Simulation summary

Calculations on Na2SrThS4 (P2/m) with r2SCAN + spin-orbit coupling yield a SOC-induced valence-band spin splitting of 0.00 meV, a spin-splitting parameter α of the valence band of 0.00 eV Å, a CB spin splitting of 0.00 meV and a conduction-band spin-splitting coefficient α of 0.00 eV Å. With r2SCAN + spin-orbit coupling, we obtain for rubidium calcium bismuth chloride (RbCaBiCl6) (P-31c, no. 163) a SOC-induced valence-band spin splitting of 0.00 meV, a spin-splitting parameter α of the valence band of 0.00 eV Å, a CB spin splitting of 0.00 meV and a conduction-band spin-splitting coefficient α of 0.00 eV Å. Calculations on AcKPo2 (R-3m, no. 166) with r2SCAN + spin-orbit coupling yield a SOC-induced valence-band spin splitting of 0.00 meV, a spin-splitting parameter α of the valence band of 0.00 eV Å, a CB spin splitting of 0.00 meV and a conduction-band spin-splitting coefficient α of 0.00 eV Å. With r2SCAN + spin-orbit coupling, we obtain for BaN3Br (P21/m, no. 11) a SOC-induced valence-band spin splitting of 0.00 meV, a spin-splitting parameter α of the valence band of 0.00 eV Å, a CB spin splitting of 0.00 meV and a conduction-band spin-splitting coefficient α of 0.00 eV Å. With r2SCAN + spin-orbit coupling, we obtain for Cu6GeMoS8 (P63mc, no. 186) a SOC-induced valence-band spin splitting of 0.00 meV, a spin-splitting parameter α of the valence band of 0.06 eV Å and a CB spin splitting of 8 meV. Calculations on barium hafnium sulfide (Ba5Hf4S13) (I4/mmm, no. 139) with r2SCAN + spin-orbit coupling yield a SOC-induced valence-band spin splitting of 0.00 meV, a spin-splitting parameter α of the valence band of 0.00 eV Å, a CB spin splitting of 0.00 meV and a conduction-band spin-splitting coefficient α of 0.00 eV Å. With r2SCAN + spin-orbit coupling, we obtain for strontium niobium nitride (Sr5NbN5) (Pbcm, no. 57) a SOC-induced valence-band spin splitting of 0.00 meV, a spin-splitting parameter α of the valence band of 0.00 eV Å, a CB spin splitting of 0.00 meV and a conduction-band spin-splitting coefficient α of 0.00 eV Å. With r2SCAN + spin-orbit coupling, we obtain for silver bismuth oxide (Ag5BiO4) (P21/c, no. 14) a SOC-induced valence-band spin splitting of 0.00 meV, a spin-splitting parameter α of the valence band of 0.00 eV Å, a CB spin splitting of 0.00 meV and a conduction-band spin-splitting coefficient α of 0.00 eV Å. Calculations on Zr6Rb4CCl18 (C2/m, no. 12) with r2SCAN + spin-orbit coupling yield a SOC-induced valence-band spin splitting of 0.00 meV, a spin-splitting parameter α of the valence band of 0.00 eV Å, a CB spin splitting of 0.00 meV and a conduction-band spin-splitting coefficient α of 0.00 eV Å. Calculations on lithium titanium sulfide (Li4Ti3S8) (R-3m, no. 166) with r2SCAN + spin-orbit coupling yield a SOC-induced valence-band spin splitting of 0.00 meV, a spin-splitting parameter α of the valence band of 0.00 eV Å, a CB spin splitting of 0.00 meV and a conduction-band spin-splitting coefficient α of 0.00 eV Å. With r2SCAN + spin-orbit coupling, we obtain for LiRaH3 (Pm-3m) a SOC-induced valence-band spin splitting of 0.00 meV, a spin-splitting parameter α of the valence band of 0.00 eV Å, a CB spin splitting of 0.00 meV and a conduction-band spin-splitting coefficient α of 0.00 eV Å. Calculations on potassium scandium sulfide (K3ScS3) (C2/m, no. 12) with r2SCAN + spin-orbit coupling yield a SOC-induced valence-band spin splitting of 0.00 meV, a spin-splitting parameter α of the valence band of 0.00 eV Å, a CB spin splitting of 0.00 meV and a conduction-band spin-splitting coefficient α of 0.00 eV Å. Calculations on C3H3NOS2 (P21/c, no. 14) with r2SCAN + spin-orbit coupling yield a SOC-induced valence-band spin splitting of 0.00 meV, a spin-splitting parameter α of the valence band of 0.00 eV Å, a CB spin splitting of 0.00 meV and a conduction-band spin-splitting coefficient α of 0.00 eV Å. With r2SCAN + spin-orbit coupling, we obtain for TaRb3Te2Se2 (Fmm2, no. 42) a SOC-induced valence-band spin splitting of 3 meV, a spin-splitting parameter α of the valence band of 0.07 eV Å, a CB spin splitting of 8 meV and a conduction-band spin-splitting coefficient α of 0.20 eV Å. With r2SCAN + spin-orbit coupling, we obtain for TiY4O4Se4 (C2/m, no. 12) a SOC-induced valence-band spin splitting of 0.00 meV, a spin-splitting parameter α of the valence band of 0.00 eV Å, a CB spin splitting of 0.00 meV and a conduction-band spin-splitting coefficient α of 0.00 eV Å. With r2SCAN + spin-orbit coupling, we obtain for RbVO2(SO4)·3H2O (P21, no. 4) a SOC-induced valence-band spin splitting of 3 meV and a CB spin splitting of 0.00 meV.